formula	space group	functional	shortest distance from Ag to its first shell of neighbours [Å]	longest distance from Ag to its first shell of neighbours [Å]
Ag2ZnSnS3Te	#8	hybrid DFT (HSE06)	2.552	2.792
Ag4Ge2S4TeSe	Cm	DFT (r2SCAN)	2.516	2.807
AgInSn	#12	DFT (r2SCAN)	2.806	2.928